First-principles data

## CsBi2ClF6 (P-3m1)
r2SCAN+rVV10 results
mass per unit volume: 6.57 g/cm³
energy relative to competing phases: 48 meV per atom
atomization energy per atom: 3.81 eV per atom

## MgZn2P2 (P-3m1)
r2SCAN meta-GGA results
mass per unit volume: 4.17 g/cm³
energy relative to competing phases: -28 meV per atom
atomization energy per atom: 2.77 eV per atom

## Ag2CuMnO4 (C2, #5)
DFT (PBE) results
mass per unit volume: 6.45 g/cm³
energy relative to competing phases: 131 meV per atom
atomization energy per atom: 3.82 eV per atom

## NaScSe2 (Fd-3m, #227)
DFT (PBE) results
mass per unit volume: 4.05 g/cm³
energy relative to competing phases: 16 meV per atom
atomization energy per atom: 4.19 eV per atom

## FeB (I41/amd)
DFT-LDA results
mass per unit volume: 7.32 g/cm³
electronic density of states at the Fermi level N(E_F): 0.86 per eV per atom
lab value: FeB (Pnma): density = 6.75 g/cm³

## Rh4Be3Si (Im-3m)
r2SCAN meta-GGA results
mass per unit volume: 8.77 g/cm³
energy relative to competing phases: 15 meV per atom
atomization energy per atom: 5.54 eV per atom
electronic density of states at the Fermi level N(E_F): 0.21 per eV per atom

## KMn4AsSe3 (Amm2, #38)
r2SCAN meta-GGA results
mass per unit volume: 3.84 g/cm³
atomization energy per atom: 3.59 eV per atom

## Na2MgGeS4 (I-4)
r2SCAN meta-GGA results
mass per unit volume: 2.37 g/cm³
energy relative to competing phases: 19 meV per atom
atomization energy per atom: 3.60 eV per atom